r²SCAN run on monoclinic PbSi2Ge2 (space group Cm, #8) finished: V/N = 24.6 Å^3/atom
HSE06+D3(BJ) run on monoclinic HfSe3 (space group P2_1/m, #11), +0.75% shear, axes [100] and [010] finished: computed VBM–CBM gap = 0.59 eV [expt.: unstrained HfSe3 (ZrSe3 type, P21/m): optical gap 1.02 eV (diffuse reflectance spectroscopy)]
mBEEF run on cubic CuCo2Nb (space group Fm-3m, #225) finished: computed VBM–CBM gap = 0.00 eV
rev-vdW-DF2 run on LaSc2In2N5 (space group Imm2), on the lattice of YSc2In2N5 finished: computed min. direct gap = 0.877 eV
PET-OMat-S+D3(BJ) (machine-learned potential) run on Cs2AgAuTe2 (space group P-6m2), +0.5% uniaxial strain along [0001] (remark: without LO-TO splitting) finished: highest optical phonon frequency at Γ = 142 1/cm
HSE06 run on Hf2ZnN (space group R-3m) finished: single-crystal elastic constant C13 = 84.72 GPa, single-crystal elastic constant C33 = 239.3 GPa, single-crystal elastic constant C44 = 94.40 GPa, Hill-averaged Poisson ratio = 0.233, polycrystalline longitudinal elastic wave velocity vl = 4.878 km/s, transverse elastic wave velocity in the polycrystal = 2.879 km/s
PET-MAD-S 1.6 (machine-learned potential) run on orthorhombic Sc2S2Se (space group Immm, #71) finished: shear modulus (VRH average) = 38.52 GPa, Young's modulus E in the Hill approximation = 94.07 GPa, Hill-averaged Poisson ratio = 0.221, polycrystalline longitudinal elastic wave velocity vl = 5.641 km/s, transverse elastic wave velocity in the polycrystal = 3.376 km/s, ΘD (elastic) = 391.6 K
HSE06 run on monoclinic ZrHfCa2O6 (space group C2/m, #12) finished: Zr–neighbour distance averaged over the 6 closest atoms = 2.103 Å, Hf–neighbour distance averaged over the 6 closest atoms = 2.097 Å